DFT results

At the r²SCAN level, cleavage through a sheet of Ir on Co sites in the (111) plane of cobalt disilicide (CoSi2) (Fm-3m) (fluorite (C1) structure, 2.05 Ir atoms/nm², i.e. 1 per 4 primitive cells of the cleavage plane, no net charge in the cell, fracture between atomic planes separated by 1.53 Å, both surfaces terminated by Si) (remark: not checked against measurements) shows a W_sep(with Ir) − W_sep(pure) per Ir atom for rigid cleavage of -0.48 eV, a maximum traction under rigid separation of 29.3 GPa and a peak traction change Δσ_max/σ_max,0 relative to the pure crystal of -4.6 %.